At the DFT-PBEsol level, a (001) thin film of NiAu (t ≈ 14 Å, outermost Au atoms replaced with Ag) shows a magnetization M of 0.22 Bohr magnetons per atom. According to DFT-r2SCAN, Mo6C5 [C2/m] has an a-axis lattice constant of 5.358 angstrom, a b of 9.357 angstrom, a c-axis length of 5.305 angstrom, a ρ_calc of 8.439 g/cm^3, an average distance from each atom to its closest neighbor of 2.064 angstrom and a β angle of the conventional unit cell of 109.8 °. According to DFT-PBEsol, a PtCu3(1 0 0) slab [I4/mmm] (t_film = 7.4 Å) has an electronic DOS in a window of about ±0.2 eV centered on the Fermi energy of 0.364 states/eV per atom. According to DFT-r2SCAN, Ba2AuO2F [R-3m] has a cell volume per atom of 22.3 Å³ per atom. According to DFT-PBEsol, Cs2PuCl6 [P-3m1] has a maximum spin magnetic moment on a single atom of 3.954 μ_B. According to DFT-r2SCAN, the neutral Al vacancy (site 3 of 3) in La2Pt3Al4Sn [P-4m2] (30-atom host supercell) has a mean outward relaxation of the nearest neighbours around the defect of -0.103 angstrom and a largest atomic shift in the host crystal of 0.579 angstrom. At the DFT-HSE06 level, Zr4RuAlC2 [P-6m2] (remark: doubtful: it includes the strain energy of another functional's geometry) shows an E_form of -0.68 eV/atom. At the DFT-PBEsol level, a LaCoNiAs2(1 0 0) slab [I-4m2] (t_film = 4.1 Å) shows an electronic DOS in a window of about ±0.2 eV centered on the Fermi energy of 0.565 states/eV per atom and a maximum spin magnetic moment on a single atom of 0.000 μ_B.